DFT results

crystal, case, theory, Co 3d share of the extra electron's orbital in the rearranged anion [%], Co 4s share of the extra electron's orbital in the rearranged anion [%], O 2p share of the extra electron's orbital in the rearranged anion [%], root-mean-square radius of the extra electron's orbital in the rearranged anion [Å]
gaseous Co(O2CH)2, name: bis(formato)cobalt, ωB97M-V//ωB97X-D3(BJ), 62, 31, 5, 1.3